{"formula": "Ga3Al2N3Sb2", "sg": "Cm", "xc": "HSE06", "computed band gap E_g [eV]": 0.0}
{"formula": "As2 Cs1 Na5", "sg": "Immm", "xc": "BEEF-vdW", "ΔH_f [eV atom⁻¹]": -0.4}